DFT results

Formula; Space group; Method; Remark; Formation energy per atom [eV per atom]
ZnGeN2; P-6m2; SevenNet-l3i5 (machine-learned potential); doubtful: it includes the strain energy of another functional's geometry; 0.6